At the r2SCAN+D4 level, hexagonal SbCl3 (space group P6_3/mmc, no. 194) shows an atomic volume of 32.5 Å^3/atom.
At the r²SCAN level, rhombohedral RbBrF6 (space group R-3m, no. 166) shows an atomic volume of 16.5 Å^3/atom.
At the r2SCAN+rVV10 level, monoclinic SbI3 (space group C2/m, no. 12) shows an enthalpy of formation of -0.34 eV atom⁻¹. Experiment gives SbI3 (BiI3 type, R-3) a formation enthalpy of -23 kcal/mol (298 K).
At the the Bethe-Salpeter equation (on r2SCAN's bands) level, tetragonal cesium mercury scandium chloride CsHg2ScCl6 (space group I-4m2, no. 119) shows a BSE-calculated electron–hole binding energy of the lowest-lying spin-singlet exciton of 0.707 eV, a splitting between the lowest singlet and the lowest bright exciton of 0.000 meV, a total oscillator strength density of the lowest-lying bright exciton of 0.88 per nm³, a lowest bright exciton oscillator strength for optimally polarised light of 2.6 per nm³ and an exciton singlet–triplet splitting of 666.9 meV.